With r2SCAN meta-GGA, we obtain for iridium-193 Mössbauer spectra of Mg3TaIr4 [P4/mmm] a ΔE_Q(Ir) of -0.48 mm/s, an electric field gradient V_zz at Ir of -3.03 ×10²¹ V/m² and an Ir-site field-gradient asymmetry parameter of 0.45. With r2SCAN with HSE06 band edges, we obtain for Ga_{i} in La3GaO6 [Cmc21] a N_unpaired (q = 0) of 1, a N_unpaired (q = -1) of 0.00 and a N_unpaired (q = -3) of 0.00. With r2SCAN+rVV10 with HSE06 band edges, we obtain for P_{S} in RbKS [Pnma] a charge-state transition level (+/0) referenced to the VBM of 0.65 eV and a charge-state transition level (+/0) under the CBM of 2.76 eV. With r2SCAN+rVV10 with HSE06 band edges, we obtain for I4/mmm Ba2SnO4(001) on Pnma PbCl2(100) (remark: this method missed its lab check) a ΔE_c (Ba2SnO4 relative to PbCl2) of 3.55 eV. Calculations on p-type transport in sodium indium double tungstate [P2/c] with HSE06 + spin-orbit coupling yield a peak relaxation-time-normalized power factor at 600 K of 15 ×10¹⁰ W/(m K² s) and a peak relaxation-time-normalized power factor at 900 K of 18 ×10¹⁰ W/(m K² s). Calculations on gold-197 Mössbauer spectra of Hf6AuSb2 [P-62m] with r2SCAN meta-GGA yield a ΔE_Q(Au) of 0.60 mm/s, an electric field gradient V_zz at Au of 5.67 ×10²¹ V/m² and an Au-site field-gradient asymmetry parameter of 0.00. Calculations on Hg2CdTe2S [Cmc21] with r2SCAN+rVV10 yield a u_rms(Te) along a at 298 K of 0.147 angstrom, a b-axis RMS displacement of Te at 298 K of 0.153 angstrom, an rms vibrational amplitude of tellurium in the c direction at 298 K of 0.152 angstrom, a u_rms(S) along a at 298 K of 0.142 angstrom, a b-axis RMS displacement of S at 298 K of 0.132 angstrom and an rms vibrational amplitude of sulfur in the c direction at 298 K of 0.127 angstrom. Calculations on Gd_{Li} in LiBeN [P21/c] with r2SCAN with HSE06 band edges (remark: further charges may be stable; 4f levels left out) yield a charge-state transition level (2+/+) referenced to the VBM of 2.76 eV, a charge-state transition level (2+/+) under the CBM of 1.14 eV, a charge-state transition level (+/0) referenced to the VBM of 3.36 eV and a charge-state transition level (+/0) under the CBM of 0.54 eV. Calculations on the 193Ir Mössbauer spectrum of Ti4IrBi2 [I4/mcm] with r2SCAN meta-GGA yield a ΔE_Q(Ir) of -1.69 mm/s, an electric field gradient V_zz at Ir of -10.8 ×10²¹ V/m² and an Ir-site field-gradient asymmetry parameter of 0.23. Calculations on negative charge carriers (e⁻) in Ba3InB9O18 [P63/m] with r2SCAN + spin-orbit coupling yield a Seebeck coefficient S at T = 900 K and doping concentration 1e+21 cm⁻³ of -32 uV/K. Calculations on CsHgScSe3 [Cmcm] with r2SCAN+rVV10 yield an electric field gradient V_zz at Hg of -17.8 ×10²¹ V/m² and a Hg-site field-gradient asymmetry parameter of 0.42. With HSE06 hybrid DFT, we obtain for Si on Al's site next to interstitial H in rhombohedral LaAlO3 [R-3c] (remark: Si_Al–H_i(+2) is lower with its parts further apart) an E_bind (p-type limit, E_F = E_v, energy cost of separating the pair) of -0.25 eV and an E_bind (E_F = E_v + E_g/2, energy cost of separating the pair) of -0.25 eV. With r2SCAN meta-GGA, we obtain for melt-quenched amorphous Bi0.63W0.37O2.055 (remark: a learned potential made the glass) an ε_s of 20.801. With r2SCAN meta-GGA, we obtain for a neutral Si vacancy in 8H-SiC [P63mc] (site 2b at 1/3 2/3 0.75, Si-rich) a formation energy without structural relaxation of 8.36 eV and a total magnetic moment change ΔM of 0.0 μB. With G0W0 from r2SCAN, plus r2SCAN's shift by spin-orbit coupling, we obtain for K2CuGa3Se6 [C2/c] (on the r2SCAN+rVV10 structure) a theoretical E_g (direct) of 2.68 eV. Calculations on Ta2VB6 [P6/mmm] with r2SCAN + spin-orbit coupling yield a magnetocrystalline anisotropy constant of 0.020 MJ/m³ and a magnetic anisotropy energy (MAE) of 0.010 meV per magnetic atom. With r2SCAN with HSE06 band edges, we obtain for Ti_{Mg} in MgTi2O2(PO4)2 [P21/c] (remark: further charges may be stable) a charge-state transition level (+/0) under the CBM of 0.93 eV. With r2SCAN+rVV10, we obtain for NbP2S6 [P1] a u_rms(S) along a at 298 K of 0.107 angstrom, a b-axis RMS displacement of S at 298 K of 0.107 angstrom and an rms vibrational amplitude of sulfur in the c direction at 298 K of 0.121 angstrom. Calculations on La2AuGa12 [P4/nbm] with r2SCAN meta-GGA yield a La-site field-gradient asymmetry parameter of 0.30, an electric field gradient V_zz at Au of 6.48 ×10²¹ V/m² and an Au-site field-gradient asymmetry parameter of 0.00. With HSE06 hybrid DFT, we obtain for Rb2CuCrSe4 [Fddd] a theoretical electronic band gap of 0.31 eV. With r2SCAN + spin-orbit coupling, we obtain for double perovskite Sr2CaIrO6 an Ir orbital moment for magnetization along [1 0 0.53] of -0.024 μB and an Ir orbital moment for magnetization along [1 0 −0.79] of -0.025 μB. With r2SCAN + spin-orbit coupling, we obtain for iron germanium telluride [P63/mmc] a m_L(Ge) with spins along the c direction of -0.005 μB, a m_L(Te) with spins along the c direction of 0.045 μB, an orbital contribution to the Ge magnetic moment with spins oriented along the a axis of -0.006 μB and an orbital contribution to the Te magnetic moment with spins oriented along the a axis of 0.019 μB. Calculations on interstitial O in amorphous Al2SiO5 (mean over sites) with HSE06 hybrid DFT (remark: this method missed its lab check; a learned potential made the glass; HSE06 spreads holes too much in silica; only 1 of 6 sites gave a value) yield a vertical transition level (-1 → 0) relative to the valence band maximum of -0.07 eV and a vertical defect level below E_c, charge state -1 to 0 of 5.75 eV. With r2SCAN with HSE06 band edges, we obtain for C_{O} in Nb2O2(SO4)3 [Pna21] (Wyckoff site 4a, (x, y, z) = (0.21, 0.47, 0.04), atomic chemical potentials minimizing the defect formation energy) a defect formation energy at the valence band maximum (q = +2) of 0.09 eV. With r2SCAN+rVV10 with HSE06 band edges, we obtain for I4/mmm Bi2O2Se(103) on C2/c Ba2ZnO3(001) (remark: this method missed its lab check) a ΔE_c (Bi2O2Se relative to Ba2ZnO3) of -2.33 eV. With r2SCAN+U, we obtain for Hg1212 (Hg1212) an electric field gradient V_zz at Hg of -79.1 ×10²¹ V/m², a Hg-site field-gradient asymmetry parameter of 0.00, an absolute value of the nuclear quadrupole coupling constant of mercury of 740 MHz and a frequency of the uppermost Hg NQR line of 370 MHz. With r2SCAN+rVV10, we obtain for C14H26AuF6N10Ni2O4P [P-1] an absolute value of the nuclear quadrupole coupling constant of gold of 706 MHz and a frequency of the uppermost Au NQR line of 353 MHz. With r2SCAN + spin-orbit coupling, we obtain for p-type transport in AlPSe4 [P-42c] a Seebeck coefficient S at T = 300 K and doping concentration 1e+21 cm⁻³ of 61 uV/K. With r2SCAN with HSE06 band edges, we obtain for O on N's site in Na4CdU3N8 [R-3m] (site 18h at 0.15 0.85 0.1, in equilibrium with the phases into which the crystal would decompose) (remark: further charges may be stable) a defect formation energy at the valence band maximum (q = +1) of -0.82 eV and a defect formation energy at the valence band maximum (q = 0) of 0.44 eV. With r2SCAN with HSE06 band edges, we obtain for Au2Pb on top of InAlP2(001) (remark: this method failed its lab check) an n-type SBH of 1.24 eV and a p-type SBH of 0.99 eV. Calculations on Lu2CoAl3 [P63/mmc] with r2SCAN + spin-orbit coupling yield a magnetocrystalline anisotropy constant of 0.18 MJ/m³ and a magnetic anisotropy energy (MAE) of 0.12 meV per magnetic atom. Calculations on osmium-189 Mössbauer spectra of Rb3Os2Br9 [P63/mmc] with r2SCAN+rVV10 yield a quadrupole coupling eQV_zz at the Os site of 20.05 mm/s, an electric field gradient V_zz at Os of 28.2 ×10²¹ V/m² and an Os-site field-gradient asymmetry parameter of 0.00.